First-principles data

crystal	symmetry	case	theory	remark	result
Ga4Al2N3P3	R3	neutral P vacancy (site 1 of 3), 24-atom cell	DFT (r2SCAN)	-	avg. 1NN radial relaxation around the defect (+ outward, − inward) -0.275 angstrom; maximum displacement of a host atom from its unrelaxed position 0.310 angstrom
trigonal Ti$_5$TaC$_4$Si$_2$	P-3m1, no. 164	neutral missing Si atom (v$_{Si}$), periodic cell with 48 atoms	DFT (r2SCAN)	-	avg. 1NN radial relaxation around the defect (+ outward, − inward) 0.000 angstrom; maximum displacement of a host atom from its unrelaxed position 0.165 angstrom
rhombohedral AgPdPt$_2$Sc$_4$	R-3m, no. 166	neutral antisite Pt on the Pd sublattice (Pt$_{Pd}$), periodic cell with 32 atoms	DFT (r2SCAN)	-	avg. 1NN radial relaxation around the defect (+ outward, − inward) -0.013 angstrom; maximum displacement of a host atom from its unrelaxed position 0.037 angstrom
triclinic CdPbS$_2$	P1, no. 1	neutral missing Pb atom (v$_{Pb}$) (site 3 of 3), periodic cell with 24 atoms	DFT (r2SCAN)	-	avg. 1NN radial relaxation around the defect (+ outward, − inward) 0.072 angstrom; maximum displacement of a host atom from its unrelaxed position 0.152 angstrom
TiMoNi2Al4	Pmm2	neutral Al vacancy (next to 6 Al, 2 Mo, 2 Ni and 2 Ti), 32-atom cell	DFT (r2SCAN)	-	avg. 1NN radial relaxation around the defect (+ outward, − inward) -0.018 angstrom; maximum displacement of a host atom from its unrelaxed position 0.112 angstrom
rhombohedral MoZr$_2$Hf$_2$C$_5$	R3m, no. 160	neutral antisite Hf on the Zr sublattice (Hf$_{Zr}$) (site 1 of 2), periodic cell with 30 atoms	DFT (r2SCAN)	-	avg. 1NN radial relaxation around the defect (+ outward, − inward) -0.029 angstrom
tetragonal Co$_2$YSi$_2$	I4/mmm, no. 139	neutral antisite Co on the Si sublattice (Co$_{Si}$), periodic cell with 25 atoms	DFT (r2SCAN)	-	avg. 1NN radial relaxation around the defect (+ outward, − inward) -0.033 angstrom; maximum displacement of a host atom from its unrelaxed position 0.057 angstrom
KAuBr6	P-1	neutral K vacancy, 32-atom cell	DFT (r2SCAN)	-	avg. 1NN radial relaxation around the defect (+ outward, − inward) -0.001 angstrom; maximum displacement of a host atom from its unrelaxed position 0.189 angstrom
GaAl5N6	Amm2	neutral Al vacancy (site 3 of 5), 48-atom cell	DFT (PBEsol)	-	avg. 1NN radial relaxation around the defect (+ outward, − inward) 0.183 angstrom; maximum displacement of a host atom from its unrelaxed position 0.248 angstrom
orthorhombic Tl$_2$CaO$_4$	Cmcm, no. 63	neutral missing Ca atom (v$_{Ca}$), periodic cell with 42 atoms	DFT (r2SCAN)	-	avg. 1NN radial relaxation around the defect (+ outward, − inward) 0.154 angstrom; maximum displacement of a host atom from its unrelaxed position 0.283 angstrom
TiNiGe	P31m	neutral Ge vacancy (next to 6 Ni and 3 Ti), 27-atom cell	DFT (r2SCAN)	-	avg. 1NN radial relaxation around the defect (+ outward, − inward) -0.192 angstrom; maximum displacement of a host atom from its unrelaxed position 0.504 angstrom
rhombohedral CuY$_2$Mg$_3$	R-3m, no. 166	neutral antisite Mg on the Cu sublattice (Mg$_{Cu}$), periodic cell with 24 atoms	DFT (r2SCAN)	-	avg. 1NN radial relaxation around the defect (+ outward, − inward) 0.111 angstrom; maximum displacement of a host atom from its unrelaxed position 0.115 angstrom
monoclinic AgYCa$_2$Se$_4$	P2/m, no. 10	neutral missing Ca atom (v$_{Ca}$) (site 2 of 2), periodic cell with 32 atoms	DFT (PBEsol)	-	avg. 1NN radial relaxation around the defect (+ outward, − inward) 0.078 angstrom; maximum displacement of a host atom from its unrelaxed position 0.654 angstrom
trigonal Ga$_3$BN$_3$P	P3m1, no. 156	neutral missing Ga atom (v$_{Ga}$) (site 1 of 3), periodic cell with 32 atoms	DFT (r2SCAN)	-	avg. 1NN radial relaxation around the defect (+ outward, − inward) 0.185 angstrom; maximum displacement of a host atom from its unrelaxed position 0.187 angstrom
monoclinic Co$_4$Hf$_2$ScSi$_4$	C2/m, no. 12	neutral antisite Sc on the Hf sublattice (Sc$_{Hf}$), periodic cell with 33 atoms	DFT (r2SCAN)	-	avg. 1NN radial relaxation around the defect (+ outward, − inward) 0.003 angstrom; maximum displacement of a host atom from its unrelaxed position 0.024 angstrom
orthorhombic ZnInScSe$_3$	Cmcm, no. 63	neutral missing In atom (v$_{In}$), periodic cell with 36 atoms	DFT (r2SCAN)	-	avg. 1NN radial relaxation around the defect (+ outward, − inward) 0.018 angstrom; maximum displacement of a host atom from its unrelaxed position 0.261 angstrom
rhombohedral InPd$_4$Sc$_2$Y	R-3m, no. 166	neutral antisite Y on the In sublattice (Y$_{In}$), periodic cell with 32 atoms	DFT (r2SCAN)	doubtful: the result may have an error that comes from the set-up or the analysis	avg. 1NN radial relaxation around the defect (+ outward, − inward) 0.043 angstrom
cubic ordered Hf$_{0.75}$Zr$_{0.25}$C	Pm-3m, no. 221	neutral missing Zr atom (v$_{Zr}$), periodic cell with 32 atoms	DFT (r2SCAN)	doubtful: the cell's symmetry or starting geometry may have kept it from a lower structure	avg. 1NN radial relaxation around the defect (+ outward, − inward) 0.089 angstrom; maximum displacement of a host atom from its unrelaxed position 0.089 angstrom
rhombohedral Ga$_4$Pd$_3$Pt	R3, no. 146	neutral antisite Pd on the Pt sublattice (Pd$_{Pt}$), periodic cell with 32 atoms	DFT (r2SCAN)	-	avg. 1NN radial relaxation around the defect (+ outward, − inward) -0.006 angstrom; maximum displacement of a host atom from its unrelaxed position 0.019 angstrom
Ga2Al4P3As3	Pm	neutral Al vacancy (site 1 of 4), 24-atom cell	DFT (r2SCAN)	-	avg. 1NN radial relaxation around the defect (+ outward, − inward) 0.036 angstrom; maximum displacement of a host atom from its unrelaxed position 0.257 angstrom
monoclinic Ti$_2$CuO$_5$	C2/c, no. 15	neutral missing O atom (v$_{O}$) (2-fold site), periodic cell with 32 atoms	DFT (r2SCAN)	-	avg. 1NN radial relaxation around the defect (+ outward, − inward) 0.468 angstrom; maximum displacement of a host atom from its unrelaxed position 0.610 angstrom
tetragonal Sr$_4$SbP$_2$	I-42d, no. 122	neutral missing P atom (v$_{P}$), periodic cell with 28 atoms	DFT (r2SCAN)	-	avg. 1NN radial relaxation around the defect (+ outward, − inward) 0.251 angstrom; maximum displacement of a host atom from its unrelaxed position 0.325 angstrom
Ba2CdH6	I4/mmm	neutral Ba vacancy, 45-atom cell	DFT (r2SCAN)	-	avg. 1NN radial relaxation around the defect (+ outward, − inward) 0.260 angstrom; maximum displacement of a host atom from its unrelaxed position 0.261 angstrom
monoclinic RhFeS$_4$	P2$_1$/c, no. 14	neutral antisite S on the Rh sublattice (S$_{Rh}$), periodic cell with 24 atoms	DFT (r2SCAN)	-	avg. 1NN radial relaxation around the defect (+ outward, − inward) 0.127 angstrom; maximum displacement of a host atom from its unrelaxed position 0.214 angstrom
monoclinic Pt$_2$SnS$_2$Se$_4$	C2/m, no. 12	neutral antisite Pt on the S sublattice (Pt$_{S}$), periodic cell with 27 atoms	r2SCAN+rVV10	-	avg. 1NN radial relaxation around the defect (+ outward, − inward) -0.114 angstrom; maximum displacement of a host atom from its unrelaxed position 0.173 angstrom
Ga2Al5Sb7	R3m	neutral Sb vacancy (site 7 of 7), 42-atom cell	DFT (r2SCAN)	-	avg. 1NN radial relaxation around the defect (+ outward, − inward) -0.303 angstrom; maximum displacement of a host atom from its unrelaxed position 0.789 angstrom
trigonal InTiHfN	P-3m1, no. 164	neutral antisite Hf on the Ti sublattice (Hf$_{Ti}$), periodic cell with 32 atoms	DFT (r2SCAN)	-	avg. 1NN radial relaxation around the defect (+ outward, − inward) 0.034 angstrom; maximum displacement of a host atom from its unrelaxed position 0.061 angstrom
triclinic Bi$_2$Pd$_2$Sr	P-1, no. 2	neutral missing Pd atom (v$_{Pd}$) (9-fold site), periodic cell with 30 atoms	DFT (r2SCAN)	-	avg. 1NN radial relaxation around the defect (+ outward, − inward) -0.008 angstrom; maximum displacement of a host atom from its unrelaxed position 0.130 angstrom
monoclinic Mo$_3$WS$_6$Te$_2$	Pm, no. 6	neutral missing Mo atom (v$_{Mo}$) (site 3 of 3), periodic cell with 24 atoms	r2SCAN+rVV10	-	avg. 1NN radial relaxation around the defect (+ outward, − inward) 0.063 angstrom; maximum displacement of a host atom from its unrelaxed position 0.762 angstrom
orthorhombic Zn$_4$AuIr$_2$	Cmmm, no. 65	neutral missing Ir atom (v$_{Ir}$), periodic cell with 28 atoms	DFT (r2SCAN)	-	avg. 1NN radial relaxation around the defect (+ outward, − inward) -0.034 angstrom; maximum displacement of a host atom from its unrelaxed position 0.097 angstrom
rhombohedral VTiTa$_3$C$_5$	R3m, no. 160	neutral missing vanadium atom (Va$_{V}$), periodic cell with 40 atoms	DFT (r2SCAN)	-	avg. 1NN radial relaxation around the defect (+ outward, − inward) 0.050 angstrom; maximum displacement of a host atom from its unrelaxed position 0.074 angstrom
tetragonal Ni$_2$PdS$_4$	I4$_1$/amd, no. 141	neutral missing S atom (v$_{S}$), periodic cell with 28 atoms	DFT (r2SCAN)	-	avg. 1NN radial relaxation around the defect (+ outward, − inward) 0.146 angstrom; maximum displacement of a host atom from its unrelaxed position 0.298 angstrom